Simulation summary

Mg3ZnO4 (Pm-3m) ((001) in-plane biaxial strain of -0.8%) was studied in PET-MAD-S 1.6 (machine-learned potential), where its strain energy equals 1.212 meV atom⁻¹ and its average in-plane stress (tensile positive) equals -2.654 GPa.
Within PET-OMat-S (machine-learned potential), Pb6OTe5 (C2/m) ((001) in-plane biaxial strain of -2.4%) is found to have a strain energy of 4.756 meV atom⁻¹ and an average in-plane stress (tensile positive) of -0.978 GPa.
Within PET-OMAD-S (machine-learned potential), ScGaN2 (P3m1) (+2% biaxial strain in the (11-20) plane) is found to have a strain energy of 7.913 meV atom⁻¹ and an average in-plane stress (tensile positive) of 4.972 GPa.
AgAl4 (P-6m2) (under biaxial strain of +2% in the (11-20) plane, other dimensions fixed) was studied in PET-MAD-S 1.6 (machine-learned potential), where its strain energy equals 7.735 meV atom⁻¹ and its average in-plane stress (tensile positive) equals 3.648 GPa.
Within GGA-PBE, ScInAl2N4 (Pm) (uniaxially strained by +3.6% along [010], zero transverse strain) is found to have a strain energy of 12.94 meV atom⁻¹ and an axial stress under uniaxial loading (tensile positive) of 8.915 GPa.
Within Stillinger-Weber (force field), cubic ZnS (under biaxial strain of +1% in the (111) plane, other dimensions fixed) is found to have a strain energy of 1.962 meV atom⁻¹ and an average in-plane stress (tensile positive) of 1.544 GPa.
GaB3N2P2 (Imm2) ((010) in-plane biaxial strain of -0.8%) was studied in DFT-LDA, where its strain energy equals 1.895 meV atom⁻¹ and its average in-plane stress (tensile positive) equals -2.769 GPa.
TiAl2 (Cmmm) (+1.5% biaxial strain in the (001) plane) was studied in PET-OMat-S (machine-learned potential), where its strain energy equals 4.242 meV atom⁻¹ and its average in-plane stress (tensile positive) equals 2.780 GPa.
K4BePAs (R3m) (shear strain of +3.38% between the [1-100] and [0001] directions) was studied in GGA-PBE, where its strain energy equals 0.521 meV atom⁻¹ and its shearing stress (τ) equals 0.150 GPa.
LuYCo4 (F-43m) (uniaxially strained by +2% along [110], zero transverse strain) was studied in PET-OMat-S (machine-learned potential), where its strain energy equals 2.530 meV atom⁻¹ and its axial stress under uniaxial loading (tensile positive) equals 2.701 GPa.
Co2Ni3Si10 (Immm) (uniaxially strained by +1.5% along [100]) was studied in SevenNet-l3i5 (machine-learned potential), where its strain energy equals 0.890 meV atom⁻¹ and its axial stress under uniaxial loading (tensile positive) equals 1.480 GPa.
Ti2NbTa2C5 (R3m) (-3% uniaxial strain along [1-100], other dimensions held) was studied in PET-OMat-S (machine-learned potential), where its strain energy equals 16.58 meV atom⁻¹ and its axial stress under uniaxial loading (tensile positive) equals -16.76 GPa.
AgCu2Au (P3m1) (-2.4% biaxial strain in the (10-10) plane) was studied in GGA-PBEsol (remark: doubtful), where its strain energy equals 11.12 meV atom⁻¹ and its average in-plane stress (tensile positive) equals -4.936 GPa.
alpha-cristobalite SiO2 (P41212) (+1% uniaxial strain along [110]) was studied in GGA-PBE (remark: doubtful: the reference from which the result counts may be unsound), where its strain energy equals 0.326 meV atom⁻¹ and its axial stress under uniaxial loading (tensile positive) equals 0.498 GPa.
Within RPBE, LiGaAsCl (I212121) ((010) in-plane biaxial strain of +2%) is found to have a strain energy of 1.993 meV atom⁻¹ and an average in-plane stress (tensile positive) of 0.597 GPa.
Within GGA-PBEsol, Ba2SrCaTi4O12 (I4/mmm) (-3% biaxial strain in the (110) plane) (remark: doubtful) is found to have a strain energy of 27.82 meV atom⁻¹.